DFT results

Ge(100)(2×1) with two H atoms per dimer (one on each Ge), etch step (*Ge)2(*GeH)GeH + N2O(g) → (*Ge)2GeH-O-*GeH + N2(g) (N2O inserting O into the Ge-Ge dimer bond), 1.28 nm² surface cell | RPBE//r2SCAN+rVV10 (remark: not checked against measurements) | pre-reaction adsorption energy (negative = favorable): 0.08 eV | relative energy of the separated products (separated reactants = 0): -2.45 eV | energy of the adsorbed products relative to the separated reactants: -2.39 eV | desorption energy of the gas-phase product: -0.06 eV